First-principles data

Q: What does r2SCAN+rVV10 give for CoYB [P4/nmm]?
A: The permittivity at 633 nm (ε1) is 1.5 and the permittivity at 633 nm (ε2) is 13.

Q: What does r2SCAN give for AlMg$_{3}$Ca$_{4}$ [P4/mmm]?
A: The interband ε2 (3 eV) is 6.3 and the interband ε2 (5 eV) is 2.3.

Q: What does r2SCAN give for dysprosium gold silicide (DyAu2Si2) [I4/mmm]?
A: The permittivity at 633 nm (ε1) is 4.6 and the permittivity at 633 nm (ε2) is 16.

Q: What does r2SCAN shifted to the HSE06 gap give for Cs2Ge4O7 [P-3m1]?
A: The refractive index at long wavelengths is 1.80, the electronic permittivity is 3.24, the refractive index at 589 nm is 1.84, the birefringence at long wavelengths is 0.044, the birefringence at 589 nm is 0.053 and the Abbe number is 27.

Q: What does r2SCAN give for Au$_{6}$Ag$_{5}$Mg [Cmmm]?
A: The absorption of a small sphere in water (400 to 700 nm) is 33 μm²/μm³ and the absorption of a small sphere in water (700 to 1350 nm) is 1.2 μm²/μm³.

Q: What does r2SCAN give for ZnCuCa$_{2}$ [P4/mmm]?
A: The mean Bader basin volume (Ca) is 15.1 Å³, the mean Bader basin volume (Cu) is 30.6 Å³ and the mean Bader basin volume (Zn) is 32.0 Å³.

Q: What does r2SCAN give for SnInSc [Cmcm]?
A: The quadrupole coupling size (In) is 43.5 MHz, the highest NQR line (In) is 7.16 MHz, the field gradient Vzz (Sn) is 19.0 ×10²¹ V/m² and the field gradient's asymmetry (Sn) is 0.62.

Q: What does r2SCAN+U+rVV10 give for Rb2MoI2Cl4 [I4/mmm]?
A: The electron mass (in the ab plane) is 2.0 m_e.

Q: What does r2SCAN give for RuMgAgF$_{6}$ [P-31c]?
A: The effective density of valence states at 300 K is 7.2e+20 per cm³, the distance to the next valence band of its spin is 0.00 eV and the distance to the valence top of the other spin is 0.33 eV.

Task: estimate the r2SCAN result for Cu$_{4}$IrZr$_{5}$ [P4/mmm].
Answer: resistivity times mean free path along worst axis 112 ×10⁻¹⁶ Ω m²

Q: What does r2SCAN give for beta-copper(II) diphosphate?
A: The elastic constant (C46) is 25.7 GPa.

Task: estimate the r2SCAN+rVV10 result for UCuFrTe$_{3}$ [Cmcm].
Answer: volume 36 Å³/atom

Task: estimate the r2SCAN+rVV10 result for C13H17N3OS [P-1].
Answer: electrons per atom (filled shells, C 2p) 2.7, band centre from the valence band top (filled shells, C 2p) -5.44 eV, electrons per atom (filled shells, H 1s) 0.7, band centre from the valence band top (filled shells, H 1s) -5.64 eV, electrons per atom (filled shells, O 2p) 4.2 and band centre from the valence band top (filled shells, O 2p) -4.03 eV

Task: estimate the r2SCAN result for In$_{2}$NiEu [Cmcm].
Answer: plasma frequency 3.72 eV, rms Fermi velocity 4.08 ×10⁵ m/s, resistivity times mean free path 16.2 ×10⁻¹⁶ Ω m², lowest plasma frequency 3.39 eV, highest plasma frequency 3.98 eV and resistivity times mean free path along best axis 15.0 ×10⁻¹⁶ Ω m²

Task: estimate the r2SCAN+rVV10 result for C10H22N4O8 [P1].
Answer: hole mass (at 5° from a) 17 m_e

Task: estimate the r2SCAN result for Ga$_{5}$IrU [P4/mmm].
Answer: electrons per atom (filled shells, Ga 4s) 1.0, band centre from the Fermi level (filled shells, Ga 4s) -6.51 eV, electrons per atom (filled shells, Ga 4p) 1.9 and band centre from the Fermi level (filled shells, Ga 4p) -3.54 eV

Task: estimate the r2SCAN result for Ho2Be2GeO7 [P-421m].
Answer: electron mass (in the ab plane) 0.46 m_e and electron mass (along c) 0.59 m_e

Q: What does r2SCAN give for BaSrCa2Ag4 [R-3m]?
A: The wavelength (dip in reflectance) is 640 nm and the reflectance (dip in reflectance) is 37 %.

Task: estimate the r2SCAN+rVV10 result for Bi$_{2}$SnSr$_{2}$ [P4/mbm].
Answer: reflectance (450 nm) 43 %, reflectance (550 nm) 46 %, reflectance (633 nm) 44 % and reflectance (650 nm) 43 %

Q: What does r2SCAN give for Cr$_{4}$ZnSe$_{8}$ [F-43m]?
A: The log moment slope with log volume is 0.61 and the hydrostatic bulk modulus is 57.3 GPa.

Task: estimate the r2SCAN result for LuRbFr$_{2}$F$_{6}$ [Fm-3m].
Answer: mean electron mass 0.42 m_e

Task: estimate the r2SCAN result for RhLa$_{2}$Ge$_{2}$ [C2/m].
Answer: mean Bader basin volume (La) 23.6 Å³, mean Bader basin volume (Rh) 22.8 Å³ and mean Bader basin volume (Ge) 24.6 Å³

Task: estimate the r2SCAN result for CdHF3 [P21/c].
Answer: mean electron mass 0.47 m_e

Q: What does r2SCAN give for Pt$_{3}$RhSr$_{2}$Sb$_{4}$ [P-4m2]?
A: The resistivity times mean free path along worst axis is 52.3 ×10⁻¹⁶ Ω m².